First-principles data

The nitrogen–nitrogen complex (N_O–N_O) in rutile O2Sn (charge +2, spin 1, about C1 symmetry, nucleus: Sn with 6 O at 2.04 to 2.07 Å, 4.58 Å from the atom with the most spin) was studied in DFT-HSE06 (remark: the isotropic part lacks core polarization), where its isotropic ¹¹⁹Sn hyperfine coupling constant A_iso equals 13.9 MHz and its axial component b of the tin-119 hyperfine tensor (A∥ = A_iso + 2b) equals 0.48 MHz.